DFT results

crystal; functional; remark; result
Li2Te (111) on top of TeO2 (100); r2SCAN+rVV10; -; "work of separation 1.08 J/m²; shortest distance across 1.87 Å; interface dipole 0.101 eV"
CrB (010) on top of Bi2Se3 (0001); r2SCAN+rVV10; this method failed a lab check: work of separation; work of separation 1.84 J/m²
Im-3m Na(110) on P63mc Ru7B3(10-10); r2SCAN+rVV10; -; "work of separation 1.69 J/m²; shortest distance across 2.55 Å; contact potential -1.91 eV"
TlAlF4 (001) on top of CaWO4 (001); r2SCAN+rVV10; -; "work of separation 0.194 J/m²; shortest distance across 3.09 Å; interface dipole -0.306 eV"
SrIn2P2 (10-10) on top of InP (110); r2SCAN+rVV10; -; "work of separation 0.825 J/m²; shortest distance across 2.55 Å; interface dipole -0.956 eV"
VRh3 (111) on top of Rh (111); r2SCAN+rVV10; -; "work of separation 5.42 J/m²; shortest distance across 2.60 Å; contact potential -0.103 eV"
Na (110) on top of BAs (110); r2SCAN+rVV10; this method failed a lab check: work of separation; work of separation 0.967 J/m²
β-W (100) on top of AlGaN2 (010) [wurtzite (10-10)]; r2SCAN+rVV10; this method failed a lab check: work of separation; work of separation 3.30 J/m²
Zr (0001) on top of NbAu2 (11-20); r2SCAN+rVV10; -; "work of separation 4.35 J/m²; shortest distance across 2.81 Å; contact potential -0.716 eV"
TiAl (101) on BaF2 (111); r2SCAN+rVV10; this method failed a lab check: a work of adhesion's change between two substrates; "work of separation 0.740 J/m²; work of adhesion (at most twice the metal's surface energy) 0.743 J/m²; contact angle 130 degrees"
Ti (0001) on top of LaGa2 (0001); r2SCAN+rVV10; -; "work of separation 3.59 J/m²; shortest distance across 2.62 Å; contact potential 0.476 eV"
WO3 (001) on top of BaMg2As2 (0001); r2SCAN+rVV10; -; "work of separation 0.855 J/m²; shortest distance across 1.86 Å; interface dipole 1.93 eV"
P42/mnm RuO2(100) on Pm-3m SrTiO3(110); r2SCAN+rVV10; this method failed a lab check: work of separation; work of separation 1.74 J/m²
Cr2AlC (0001) on top of ZrGe2 (021); r2SCAN+rVV10; -; "work of separation 3.86 J/m²; shortest distance across 2.32 Å; contact potential -0.0497 eV"
PdSe2 (001) on top of MoO3 (100); r2SCAN+rVV10; -; "work of separation 0.289 J/m²; shortest distance across 2.95 Å; interface dipole -1.84 eV"
YSb (100) on top of bcc W (100); r2SCAN+rVV10; -; "work of separation 3.73 J/m²; shortest distance across 2.89 Å; contact potential -0.396 eV"
P63/mmc Re(0001) on Pca21 ZrO2(110); r2SCAN+rVV10; this method failed a lab check: work of separation; work of separation 1.99 J/m²
Fm-3m Pd(100) on P-4m2 AlInAs2(001) [zincblende (100)]; r2SCAN+rVV10; this method failed a lab check: work of separation; work of separation 2.40 J/m²
hexagonal La (0001) on top of NdGa2 (0001); r2SCAN+rVV10; -; "work of separation 2.71 J/m²; shortest distance across 3.04 Å; contact potential -0.994 eV"
Na2PtO2 (001) on top of SrAl4O7 (001); r2SCAN+rVV10; -; "work of separation 1.18 J/m²; shortest distance across 1.83 Å; interface dipole -2.11 eV"
NbAs2 (001) on top of Cu3NbS4 (110); r2SCAN+rVV10; this method failed a lab check: work of separation; work of separation 1.76 J/m²
Im-3m Na(100) on P6/mmm NbB2(10-11); r2SCAN+rVV10; -; "work of separation 1.16 J/m²; shortest distance across 2.58 Å; contact potential -1.76 eV"
Hf2S (0001) on top of ZnPdF6 (0001); r2SCAN+rVV10; this method failed a lab check: work of separation; work of separation 0.396 J/m²
Pt (111) on top of Cr (111); r2SCAN+rVV10; -; "work of separation 4.89 J/m²; shortest distance across 2.46 Å; contact potential 2.09 eV"